r2SCAN run on RbBSe3 in No. 14, (100) plane strained biaxially by +1.6% finished: conduction-band effective mass = 1.04 m_e
TPSS run on KLaTi2O6 in No. 123, under +1.2% shear between [100] and [001] (remark: doubtful) finished: conduction-band effective mass = 0.61 m_e
PET-MAD-S 1.6 (machine-learned potential) run on Sr2MgWO6 in P4/mbm finished: largest normal-mode wavenumber at the simulation cell's Brillouin-zone center = 857.6 cm⁻¹, ΔE relative to the I4/m configuration = 203.9 meV/atom
LDA run on MgSnAs2 in No. 160 (remark: doubtful) finished: D(E) averaged from about 0.2 eV below to about 0.2 eV above EF = 0.088 states/eV per atom
SevenNet-l3i5 (machine-learned potential) run on NiCuAl2 in Cmmm finished: volume per atom = 14.7 Å3/atom
r2SCAN+D3(BJ) run on ZrTaSnSe6 in No. 156, +1% axial strain in the [11-20] direction finished: lattice parameter a = 3.705 Å, c = 18.57 Å, ρ_calc = 6.465 g/cc, mean nearest-neighbour distance = 2.660 Å, shortest Ta nearest-neighbour distance = 2.632 Å, maximum distance from Ta to its first-shell neighbors = 2.640 Å
GW (G0W0@PBE) run on corundum-type Ga2O3 finished: computed bandgap energy = 4.66 eV; vs experiment: band gap = 5.1 eV (α, corundum)
HSE06 run on MgSn2Zn3Se6 in No. 157 finished: computed bandgap energy = 0.77 eV
PBEsol run on CrNbSe4 in No. 187 (remark: doubtful) finished: D(E) averaged from about 0.2 eV below to about 0.2 eV above EF = 0.509 states/eV per atom
PBEsol run on Fe6CoPtNi2 in P4mm finished: magnetic moment = 1.91 μB/atom
PBE+U run on TlVSi2O6 in C2/c finished: magnetic moment = 0.20 μB/atom
rSCAN run on LiLaAg2 in P4/mmm finished: computed bandgap energy = 0.00 eV
PET-OMAD-S+D3(BJ) (machine-learned potential) run on AgBiSCl2 in Cmcm finished: ΔHf = -0.72 eV/atom
PBE+D3 run on In8P7As in R3, -1.2% uniaxial strain along [0001] finished: volume per atom = 24.0 Å3/atom
PBEsol run on TiB in No. 123 finished: ρ_calc = 4.710 g/cc, mean nearest-neighbour distance = 2.406 Å, lattice parameter a = 2.545 Å, c = 3.195 Å, mean distance d_avg of the 6 nearest atoms from the B site = 2.406 Å; vs experiment: TiB (Pnma): density = 4.5 g/cm³
MACE-MPA-0 (machine-learned potential) run on IrNi2CuAl2 in No. 115 finished: lowest zone-centre optic mode frequency (negative when imaginary) = -52.34 cm⁻¹